Simulation summary

## tetragonal NaCsTe (P4/nmm, tetragonal)
LDA results
computed direct band gap: 1.379 eV

## monoclinic MnFe5 (P2/m, monoclinic), -1% biaxial strain in the (010) plane
PET-OMat-S (machine-learned potential) results
V/N: 11.1 Å^3/atom

## tetragonal CuGaO2 (I4mm, tetragonal), at 16 GPa
PBE+D3(BJ) results
⟨v_F⟩: 6.313 10⁵ m/s

## tetragonal KLaFeTaO6 (P4mm, tetragonal), on the lattice of KLaAlTaO6
PBEsol results
net magnetization: 0.27 μ_B/atom

## orthorhombic CoNiSn8 (C222, orthorhombic)
SevenNet-l3i5 (machine-learned potential) results
frequency of the lowest Γ-point optical mode (negative values denote imaginary frequencies): 39.54 cm^-1

## tetragonal Ir2RhCoAl4 (P4/mmm, tetragonal)
PBE results
net magnetization: 0.06 μ_B/atom

## monoclinic Hf2Ge3O10 (C2/m, monoclinic)
PBEsol results
mean distance between the germanium site and the 8 closest atoms: 2.213 Å

## Ag2CuSn (Pmn21), -1.5% biaxial strain in the (001) plane
r2SCAN+SOC results
mean density of states in a window of roughly ±0.2 eV centred on E_F: 0.252 states/eV per atom

## Tb2Cr4Si5 (Ibam)
PBE results
E_f: -0.37 eV per atom

## monoclinic Ge2SiN4 (P2_1/m, monoclinic)
LDA results
lattice parameter a: 7.834 Å
lattice parameter b: 3.005 Å
lattice constant c: 7.865 Å
calculated density: 4.730 g/cm^3
mean NN distance: 1.768 Å
β angle of the conventional unit cell: 119.6 °

## hcp Al (P6_3/mmc, hexagonal), -1.6% biaxial strain in the (0001) plane
PBE results
remark: doubtful
strain energy per atom: 5.861 meV/atom

## orthorhombic SnSe (Pnma, orthorhombic)
r2SCAN+rVV10 results
remark: doubtful: it includes the strain energy of another functional's geometry
E_f: -0.47 eV per atom
experiment: formation enthalpy -0.46 eV/atom (298.15 K)

## MgGeO3 (P4mm)
revPBE+D3(BJ) results
electron effective mass: 0.25 m_e

## SnMgO2 (Imma), +3% biaxial strain in the (001) plane
rev-vdW-DF2 results
V/N: 17.3 Å^3/atom

## ScTaGe4 (F222), +1.6% uniaxial strain along [100], other dimensions held
LDA results
mean density of states in a window of roughly ±0.2 eV centred on E_F: 0.360 states/eV per atom

## tetragonal LaC2 (I4/mmm)
r²SCAN results
E_f: -0.41 eV per atom
experiment: formation enthalpy -17 kcal/mol (298 K)

## Fe6GaBi (P-6m2)
PBE results
net magnetization: 1.81 μ_B/atom

## rhombohedral Cd2TiGeO6 (R3, rhombohedral), +2% biaxial strain in the (0001) plane, other dimensions held
PBE results
computed E_gap: 2.00 eV

## tetragonal PbCaW2S6 (P4/mmm, tetragonal)
SevenNet-l3i5 (machine-learned potential) results
V/N: 21.7 Å^3/atom

## orthorhombic ordered Sc0.25Al0.75N (Pmm2, orthorhombic), on the lattice of GaAl3N4
PET-MAD-S 1.6 (machine-learned potential) results
frequency of the lowest Γ-point optical mode (negative values denote imaginary frequencies): 186.2 cm^-1

## trigonal CsRbZrF6 (P-3m1, trigonal), -1.5% uniaxial strain along [1-100]
r²SCAN results
V/N: 18.3 Å^3/atom

## cubic MgSc (Pm-3m, cubic)
LDA results
mean density of states in a window of roughly ±0.2 eV centred on E_F: 1.261 states/eV per atom
⟨v_F⟩: 3.023 10⁵ m/s

## Si5C3 (Pm), -1% uniaxial strain along [100]
GFN1-xTB (tight binding) results
mean density of states in a window of roughly ±0.2 eV centred on E_F: 0.114 states/eV per atom
strain energy per atom: 0.959 meV/atom
longitudinal stress in uniaxial tension (+) or compression (−): -2.323 GPa

## trigonal TaReS2Te2 (P3m1, trigonal), +0.75% biaxial strain in the (0001) plane
PBE+D3(BJ) results
V/N: 21.0 Å^3/atom

## monoclinic TiTa2Nb2N5 (C2/m, monoclinic), -1% biaxial strain in the (001) plane
SevenNet-l3i5 (machine-learned potential) results
V/N: 10.6 Å^3/atom

## trigonal ordered In0.25Ga0.75Se0.75S0.25 (P3m1, trigonal)
LDA results
E_f: -0.57 eV per atom

## HfPtS2Se2 (Pm), -3% uniaxial strain along [010]
r2SCAN+rVV10 results
frequency of the lowest Γ-point optical mode (negative values denote imaginary frequencies): 71.90 cm^-1

## monoclinic ordered In0.25Ga0.75Se (Cm, monoclinic), -1.6% biaxial strain in the (100) plane
r2SCAN+D3(BJ) results
hole effective mass (harmonic mean over directions): 0.322 m_e
strain energy per atom: 4.877 meV/atom
mean in-plane normal stress in the tension-positive convention: -1.891 GPa

## Cs2PdI2F4 (C2/m), -1.2% biaxial strain in the (010) plane
HSE06@PBE results
computed direct band gap: 1.264 eV

## tetragonal TiCoNiAl (P4mm, tetragonal)
BLYP results
net magnetization: 0.17 μ_B/atom

## monoclinic YLuTa2O8 (C2, monoclinic)
PBE0@PBE results
computed E_gap: 6.72 eV

## tetragonal ordered MgS0.5Se0.5 (P-4m2, tetragonal), +0.5% uniaxial strain along [110]
PBEsol results
strain energy per atom: 0.049 meV/atom
longitudinal stress in uniaxial tension (+) or compression (−): 0.134 GPa